When ordered Cd$_{0.8}$Hg$_{0.2}$Te (No. 8) is calculated with vdW-DF-C09, the direction-averaged hole mass m$_{h}$ (harmonic mean) is 0.108 m_0.

When beta-NaS (No. 194) (+3% biaxial strain in (0001), no Poisson relaxation) is calculated with DFT (PBE) (remark: doubtful), the direction-averaged hole mass m$_{h}$ (harmonic mean) is 1.052 m_0.

When Zn5S2Se2Te (R3m) is calculated with DFT (PBE) (remark: doubtful: the gap is so narrow that the bands may be inverted), the direction-averaged hole mass m$_{h}$ (harmonic mean) is 0.253 m_0.

When BiS$_{2}$ (No. 12) (-0.8% [100] uniaxial strain) is calculated with SCAN, the direction-averaged hole mass m$_{h}$ (harmonic mean) is 0.308 m_0.

When Ti$_{2}$CaPbO$_{6}$ (No. 63) is calculated with DFT (PBEsol), the direction-averaged hole mass m$_{h}$ (harmonic mean) is 0.502 m_0.

When ordered Sn$_{0.25}$Si$_{0.75}$O$_{2}$ (No. 10) (+0.8% equibiaxial strain in (001)) is calculated with DFT (PBEsol), the direction-averaged hole mass m$_{h}$ (harmonic mean) is 1.299 m_0, the strain energy E$_{s}$ is 1.363 meV per atom and the direction-averaged in-plane stress σ$_{ip}$ (positive for tension) is 3.373 GPa.

We ran DFT (PBEsol) on InLiCs$_{2}$Cl$_{6}$ (No. 166) (+1.6% biaxial strain in (0001), no Poisson relaxation) and found that its direction-averaged hole mass m$_{h}$ (harmonic mean) is 1.689 m_0, its strain energy E$_{s}$ is 1.561 meV per atom and its direction-averaged in-plane stress σ$_{ip}$ (positive for tension) is 0.655 GPa.

When rutile TiO$_{2}$ (No. 136) (+1.2% equibiaxial strain in (110)) is calculated with GFN1-xTB (tight binding), the direction-averaged hole mass m$_{h}$ (harmonic mean) is 0.836 m_0, the strain energy E$_{s}$ is 2.910 meV per atom and the direction-averaged in-plane stress σ$_{ip}$ (positive for tension) is 4.102 GPa. Measurements on unstrained TiO2 (anatase, I41/amd) find a hole mass of 0.8 m_e (298 K).